Simulation summary

formula & symmetry & theory & remark & result & expt. \\
\hline
HfWN & Cm & r2SCAN meta-GGA & - & density 15.49 g/cm³; mean distance to the nearest neighbour 2.123 Å; lattice constant a 5.318 Å; lattice constant b 9.176 Å; lattice constant c 4.959 Å; β of the conventional cell 90.00 ° & - \\
ordered Zr$_{5}$Al$_{0.5}$Ga$_{0.5}$Si$_{3}$ & P$\bar{3}$1m & r2SCAN meta-GGA & - & density 5.865 g/cm³; mean distance to the nearest neighbour 2.755 Å; lattice constant a 8.240 Å; lattice constant c 5.670 Å; mean distance from the Si site to its 9 nearest neighbours 2.900 Å & - \\
ordered NbMoS$_{0.5}$Se$_{3.5}$ & P3m1 & PBE+D3(BJ) & - & density 6.631 g/cm³; mean distance to the nearest neighbour 2.540 Å; lattice constant a 3.331 Å; lattice constant c 25.09 Å; mean distance from the Nb site to its 6 nearest neighbours 2.577 Å & - \\
PbSi$_{4}$C$_{2}$Ge$_{3}$ & R3m & rev-vdW-DF2 & - & density 5.311 g/cm³; mean distance to the nearest neighbour 2.168 Å; lattice constant a 3.307 Å; lattice constant c 55.60 Å; mean distance from the Pb site to its first shell of neighbours 2.558 Å & - \\
ordered Ba$_{0.5}$Sr$_{0.5}$ZrO$_{3}$ & Fm$\bar{3}$m & DFT (PBEsol) & - & density 5.812 g/cm³; mean distance to the nearest neighbour 2.251 Å; lattice constant a 8.317 Å; mean distance from the Zr site to its 6 nearest neighbours 2.079 Å & - \\
TaRuC2 & P4/mmm & DFT (PBE) & - & density 11.85 g/cm³; mean distance to the nearest neighbour 2.199 Å; lattice constant a 3.110 Å; lattice constant c 4.434 Å; mean distance from the Ru site to its 6 nearest neighbours 2.205 Å & - \\
wurtzite magnesia & - & r2SCAN meta-GGA & - & density 2.851 g/cm³; mean distance to the nearest neighbour 1.968 Å; lattice constant a 3.284 Å; lattice constant c 5.026 Å; shortest distance from Mg to another atom 1.968 Å & MgO (periclase, Fm-3m): density 3583 kg/m³ \\
In$_{2}$GaP$_{3}$ & I$\bar{4}$m2 & DFT (PBE) & - & density 4.432 g/cm³; mean distance to the nearest neighbour 2.493 Å; lattice constant a 4.100 Å; lattice constant c 17.49 Å; mean distance from the P site to its 4 nearest neighbours 2.517 Å & - \\
Sr$_{3}$Zr$_{2}$O$_{7}$ & I4/mmm & DFT (PBEsol) & - & density 5.215 g/cm³; mean distance to the nearest neighbour 2.191 Å; lattice constant a 4.125 Å; lattice constant c 20.85 Å; mean distance from the Zr site to its 6 nearest neighbours 2.069 Å & - \\
Cd4SSeTe2 & Pm & rev-vdW-DF2 & - & density 6.627 g/cm³; mean distance to the nearest neighbour 2.760 Å; lattice constant a 4.222 Å; lattice constant b 4.192 Å; lattice constant c 11.55 Å; β of the conventional cell 90.01 ° & - \\
TiTaNb$_{4}$N$_{6}$ & P3m1 & DFT (PBE) & - & density 8.935 g/cm³; mean distance to the nearest neighbour 2.187 Å; lattice constant a 3.094 Å; lattice constant c 15.35 Å; mean distance from the Ti site to its 6 nearest neighbours 2.153 Å & - \\
epsilon-FeSi-type nickel monosilicide & - & DFT (PBEsol) & - & density 6.457 g/cm³; mean distance to the nearest neighbour 2.342 Å; lattice constant a 4.469 Å; mean distance from the Ni site to its 13 nearest neighbours 2.560 Å & NiSi (Pnma): density 5.93 g/cm³ \\
Ga2SeS & R3m & PBE+D3(BJ) & doubtful & density 4.552 g/cm³; lattice constant c 23.36 Å & - \\
Sn2SSe & Amm2 & rev-vdW-DF2 & - & density 5.656 g/cm³; mean distance to the nearest neighbour 2.670 Å; lattice constant a 4.198 Å; lattice constant b 4.188 Å; lattice constant c 11.64 Å; mean distance from the Sn site to its 5 nearest neighbours 2.913 Å & - \\
WTeO$_{6}$ & Pmma & rev-vdW-DF2 & - & density 6.864 g/cm³; mean distance to the nearest neighbour 1.861 Å; lattice constant a 3.840 Å; lattice constant b 3.792 Å; lattice constant c 13.54 Å; mean distance from the Te site to its 5 nearest neighbours 1.951 Å & - \\
nickel & I4/mmm & DFT (PBE) & - & density 9.008 g/cm³; mean distance to the nearest neighbour 2.482 Å; lattice constant a 2.483 Å; lattice constant c 3.510 Å; mean distance from the Ni site to its 12 nearest neighbours 2.483 Å & Ni (Fm-3m): density 8890 kg/m³ (298 K, 99.6% pure) \\